Compound, Space group, System, Functional, Remark, Result
Cr3Si-type Nb3Rh, -, uniaxial strain ε = -1% along [110], GGA-PBEsol, -, minimum optical phonon frequency ω_min at the Γ point (imaginary modes negative) 107.1 cm^-1
Al4PAsSb2, R3m, -, GGA-PBEsol, -, minimum optical phonon frequency ω_min at the Γ point (imaginary modes negative) 41.66 cm^-1; mean phonon thermal conductivity κph at a temperature of 300 K 20.56 W/m·K; lattice thermal conductivity perpendicular to the c axis at 300 K 23.59 W/m·K; mean κ_lat of the monoisotopic crystal at T = 300 K 20.75 W/m·K
CaLaNi2Si4, Amm2, +2% biaxial strain in the (100) plane, GGA-PBEsol, -, minimum optical phonon frequency ω_min at the Γ point (imaginary modes negative) 110.0 cm^-1
La2SbTe, P4/mmm, -, LDA, -, minimum optical phonon frequency ω_min at the Γ point (imaginary modes negative) 56.61 cm^-1
SrIrZn2, R3m, -, SevenNet-l3i5 (machine-learned potential), -, minimum optical phonon frequency ω_min at the Γ point (imaginary modes negative) 58.57 cm^-1
SrCdAsI, R-3m, -2% (0001) biaxial strain, rVV10, -, minimum optical phonon frequency ω_min at the Γ point (imaginary modes negative) 27.29 cm^-1
Ti6RuTe2, P-62m, -, GGA-PBEsol, -, minimum optical phonon frequency ω_min at the Γ point (imaginary modes negative) 106.1 cm^-1
MnFe2Ga3, Cmmm, -, GGA-PBEsol, -, minimum optical phonon frequency ω_min at the Γ point (imaginary modes negative) 104.0 cm^-1
TaTiGeSi3, C2, -, GGA-PBEsol, -, minimum optical phonon frequency ω_min at the Γ point (imaginary modes negative) 134.9 cm^-1; electron-phonon coupling constant λ 0.206; conduction-electron mean free path at 300 K 18.57 nm
Hf2TiZr6Ag3, Cmmm, "+3% equibiaxial strain in (001), other strain components zero", SevenNet-l3i5 (machine-learned potential), -, minimum optical phonon frequency ω_min at the Γ point (imaginary modes negative) 59.48 cm^-1
CdInBiTe, R3m, -, GGA-PBEsol, -, minimum optical phonon frequency ω_min at the Γ point (imaginary modes negative) 24.32 cm^-1
MgIn2SnN4, I-42m, on the lattice of MgGa2SnN4, PET-OMat-S (machine-learned potential), -, minimum optical phonon frequency ω_min at the Γ point (imaginary modes negative) 124.6 cm^-1
Cs3SeO4H, P-43m, -, GGA-PBEsol, -, "minimum optical phonon frequency ω_min at the Γ point (imaginary modes negative) 24.07 cm^-1; direction-averaged optical dielectric constant 2.808; n_avg (long-wavelength limit, mean over directions) 1.676; refractive index difference ne − no 0.000"
PbPtS2Se2, Imm2, -, GGA-PBEsol, -, minimum optical phonon frequency ω_min at the Γ point (imaginary modes negative) 36.38 cm^-1
BeZnSnSiAs4, I-4, -, MACE-MPA-0 (machine-learned potential), -, minimum optical phonon frequency ω_min at the Γ point (imaginary modes negative) 89.41 cm^-1
Na2RuO2Cl4, I4/mmm, -, GGA-PBEsol, doubtful: two programs disagree under PBEsol, minimum optical phonon frequency ω_min at the Γ point (imaginary modes negative) -91.33 cm^-1
Nb2VMn3, P4/mmm, "+3% equibiaxial strain in (110), other strain components zero", GGA-PBEsol, -, minimum optical phonon frequency ω_min at the Γ point (imaginary modes negative) 88.66 cm^-1
Li3LaSb2, P-3m1, at the lattice parameters of Li3LaBi2, GGA-PBEsol, -, minimum optical phonon frequency ω_min at the Γ point (imaginary modes negative) 81.06 cm^-1
BaCaZn2Si2, P-3m1, -, HSEsol, -, minimum optical phonon frequency ω_min at the Γ point (imaginary modes negative) 87.07 cm^-1
ordered Ga0.2Al0.8P, I-4m2, -, r²SCAN, -, minimum optical phonon frequency ω_min at the Γ point (imaginary modes negative) 93.38 cm^-1; mean phonon thermal conductivity κph at a temperature of 300 K 48.15 W/m·K; lattice thermal conductivity perpendicular to the c axis at 300 K 58.00 W/m·K; mean κ_lat of the monoisotopic crystal at T = 300 K 48.85 W/m·K
CuCdAlS3, Cm, -1% (001) biaxial strain, r²SCAN, -, minimum optical phonon frequency ω_min at the Γ point (imaginary modes negative) 58.47 cm^-1
Ba2IrCu, R3m, -, optB88-vdW, -, minimum optical phonon frequency ω_min at the Γ point (imaginary modes negative) 60.55 cm^-1
CaCP2, R-3m, -, GGA-PBEsol, -, minimum optical phonon frequency ω_min at the Γ point (imaginary modes negative) 133.9 cm^-1
SnGe7, P-4m2, -, GFN1-xTB (tight binding), -, minimum optical phonon frequency ω_min at the Γ point (imaginary modes negative) 38.91 cm^-1